Compound, Space group, System, experiment, Functional, Remark, Workfunction [eV]
FeSb2, Pnnm, "(001)-oriented surface, 4.7 Å thick", -, GGA-PBEsol, doubtful, 4.39
SnHfS2Se2, -, "Cl dopant on a S site in a sheet, x_Cl = 8.33%", -, GGA-PBEsol, doubtful, 5.73
NbP, P-6m2, "(11-20)-oriented surface, 10.0 Å thick", -, LDA, -, 4.31
PdMnGe, -, "thin (10-10)-oriented layer, thickness t ≈ 10 Å", -, r²SCAN, -, 4.45
CuO, P4_2/mmc, "(101)-oriented surface, 7.6 Å thick", "CuO (tenorite, C2/c): work function 5.3 eV", r²SCAN, -, 5.45
AlAu, P2_1/m, "(010)-oriented surface, 8.7 Å thick", -, GGA-PBE, -, 4.20
Si3H, -, "neutral Si vacancy (site 2 of 3) in a sheet, 32 atoms per supercell", -, GGA-PBEsol, -, 4.69
SnGeSe4, -, "neutral Ge vacancy in a sheet, 36 atoms per supercell", -, RPBE, -, 5.33
SiSSe, -, "Bi dopant on a Se site in a sheet, substituted fraction x = 1/12", -, PBE+D3(BJ), doubtful, 4.97
CuTi, P-6m2, "(11-20)-oriented surface, 4.1 Å thick", -, BLYP, -, 2.95
Mo4V, Fmmm, "(010)-oriented surface, 4.4 Å thick", -, GGA-PBE, -, 4.45
NiO, Fm-3m, "(001)-oriented surface, 8.2 Å thick", "NiO (NaCl type, Fm-3m): work function 5.55 eV", PBEsol+U, doubtful, 4.13
D011 Al3Ni, -, "(010)-oriented surface, 3.7 Å thick", -, GGA-PBE, -, 4.15
InCuAu, Cmcm, "(001)-oriented surface, 9.1 Å thick", -, GGA-PBE, -, 4.46
WGeSi, -, "thin (110)-oriented layer, ca. 9 Å thick, outermost germanium exchanged for platinum", -, GGA-PBE, -, 4.94
Pt2Ni3Cu, -, "(001) film, about 12 Å thick ({101} on the underlying tetragonal axes), with Co for the outermost Ni", -, LDA, -, 5.64
Sn4ZrHf3Se16, -, isolated sheet, -, GGA-PBE, -, 5.82
Rh3Te4, C2/m, "(001)-oriented surface, 5.9 Å thick", -, GGA-PBEsol, -, 4.83
NiTiGe, Pnma, "(100)-oriented surface, 6.1 Å thick", -, GGA-PBE, -, 2.85
Fe3Ge2, P-6m2, "(11-20)-oriented surface, 5.9 Å thick", -, GGA-PBEsol, -, 4.79
Cu, Fm-3m, "(001) surface, 3.6 Å film", "work function 4.6 eV (single crystal, (001) face)", PBE+D3(BJ), -, 4.72
HfTaC2, P4/mmm, "(110) surface, 6.8 Å film", -, LDA, -, 3.48
Al3Cu2, P-3m1, "(0001)-oriented surface, 10.1 Å thick", -, GGA-PBE, -, 4.25
LaPd2Sb2, P4/nmm, "(100) surface, 9.3 Å film", -, r2SCAN+rVV10, -, 4.26
Ru2GeSi, P2_1, "(100)-oriented surface, 14.4 Å thick", -, GGA-PBE, -, 4.56
VHfTe4, P2/m, "isolated sheet, number of layers: 2", -, LDA, -, 5.04
TiO2, -, "thin (110)-oriented layer, ca. 12 Å thick, outermost oxygen exchanged for sulfur", -, r²SCAN, -, 5.02
CdSm, Pm-3m, "(110)-oriented surface, 5.5 Å thick", -, r²SCAN, -, 3.06
Ni3PtFe2, P4/mmm, "(110)-oriented surface, 5.4 Å thick", -, GGA-PBEsol, -, 4.97
Pd2PtFe3, P4/mmm, "(110)-oriented surface, 5.8 Å thick", -, GGA-PBE, -, 4.72
ReTa, Cmmm, "(100)-oriented surface, 6.3 Å thick", -, LDA, -, 4.32
TaSi2, -, "(0001) film, about 9 Å thick, with Al for the outermost Si", -, GGA-PBE, -, 4.27